When a surface Si atom (bonded to F and 3 O; 1.6 Å below the surface's top heavy atom; one of 4 alike) of amorphous SiO2 with 4.1 F per nm² is calculated with HSE06 ΔSCF on r2SCAN+rVV10 geometries (remark: its lab check passed, but had no case like this; one small patch, and a learned potential made the glass; the surface is metastable, as it has a lower form), the Si 2p3/2 ionization potential (IP, relative to vacuum, aligned to one experimental line) is 109.85 eV and the Si 2p3/2 core-level shift with respect to the substrate line is 0.29 eV.
We ran r2SCAN ΔSCF on r2SCAN+rVV10 geometries on a surface Si atom (bonded to 3 Si, and to B of the adsorbate; level with the adsorbate-free surface's top heavy atom) beside the adsorbed product of the step Si-H* + B2H6 → Si-B2H5* + H2 on (2×1)-reconstructed Si(100) surface with each dimer atom capped by one H (surface concentration Γ = 0.85 nm⁻²) (remark: its lab check passed, but had no case like this; the product may have lower forms) and found that its Si 2p3/2 binding energy (referenced to the vacuum level of the adsorbate-free surface, calibrated to one measured line) is 103.87 eV, its Si 2p3/2 core-level shift with respect to the substrate line is 0.02 eV, its Si 2p3/2 initial-state shift vs. the substrate line is -0.19 eV and its final-state term of ΔEB(Si 2p3/2) relative to the substrate peak is 0.21 eV.
When a Si atom (in ClSi; bonded to Cl, and to 3 Cu of the surface) of reacted SiCl2 (split into ClSi (on Cu) and Cl (on Cu)) on pristine Cu(111) (surface concentration Γ = 1.14 nm⁻²) is calculated with r2SCAN ΔSCF on r2SCAN+rVV10 geometries (remark: its lab check passed, but had no case like this; other products may be lower), the binding energy Eb of the silicon 2p3/2 level with respect to the Fermi energy after calibration to one experimental line is 99.63 eV.
We ran r2SCAN ΔSCF on r2SCAN+rVV10 geometries on a Si atom (bonded to F and 3 C) of gaseous fluorotrimethylsilane (SiMe3F) (isolated molecule) and found that its Si 2p3/2 ionization potential (IP, relative to vacuum, aligned to one experimental line) is 107.05 eV, its EB(Si 2p3/2) − EB(Si 2p3/2 of Si bonded to 4 H in gas-phase SiH4) is -0.05 eV, its Si 2p3/2 binding-energy shift excluding final-state relaxation, relative to Si coordinated to 4 H in gaseous SiH4 is 0.17 eV and its Si 2p3/2 final-state shift (screening part only) vs. Si bonded to 4 H in SiH4(g) is -0.22 eV.
We ran RPBE ΔSCF on r2SCAN+rVV10 geometries on a Si atom (bonded to 2 Ni and Al of the surface) of reacted SiI4 (split into Si (on Al and Ni) and 4 × I (on Al and Ni)) on clean NiAl(110) surface (surface concentration Γ = 1.08 nm⁻²) (remark: its lab check passed, but had no case like this; other products may be lower) and found that its binding energy Eb of the silicon 2p3/2 level with respect to the Fermi energy after calibration to one experimental line is 98.72 eV.
We ran r2SCAN ΔSCF on r2SCAN+rVV10 geometries on a surface Si atom (bonded to 4 Ni and Si, and to C of the adsorbate; 0.2 Å above the adsorbate-free surface's top heavy atom) beside reacted AlMeCl2 (split into AlCl2 (on Ni and Si) and CH3 (on Si)) on clean NiSi(010) surface (indexed in Pnma with b as the shortest axis) (surface concentration Γ = 0.89 nm⁻²) (remark: its lab check passed, but had no case like this; the thin slab distorts; the surface is metastable, as it has a lower form; other products may be lower) and found that its binding energy Eb of the silicon 2p3/2 level with respect to the Fermi energy after calibration to one experimental line is 99.15 eV, its Si 2p3/2 core-level shift with respect to the substrate line is -0.42 eV, its Si 2p3/2 initial-state shift vs. the substrate line is -0.50 eV and its final-state term of ΔEB(Si 2p3/2) relative to the substrate peak is 0.08 eV.
When a Si atom (bonded to 2 H and 2 Cl, and to Al of the surface) of intact adsorbed SiH2Cl2 on bare Al(111) (coverage 0.91 per nm²) is calculated with RPBE ΔSCF on r2SCAN+rVV10 geometries (remark: its lab check passed, but had no case like this; partly dissociated, with a bond stretched by over 18%; at best metastable, as a reacted form is lower), the binding energy Eb of the silicon 2p3/2 level with respect to the Fermi energy after calibration to one experimental line is 100.33 eV.
We ran PBEsol ΔSCF on r2SCAN+rVV10 geometries on a Si atom (in Cl5Si2; bonded to 3 Cl and Si) of reacted Si2Cl6 (split into Cl5Si2 (on O) and Cl (on Ga)) on amorphous InGaZnO4 surface with OH at an areal density of 6.9 nm⁻² (surface concentration Γ = 0.86 nm⁻²) (remark: its lab check passed, but had no case like this; one small patch, and a learned potential made the glass; the surface is metastable, as it has a lower form; other products may be lower) and found that its Si 2p3/2 binding energy (referenced to the vacuum level of the adsorbate-free surface, calibrated to one measured line) is 107.65 eV.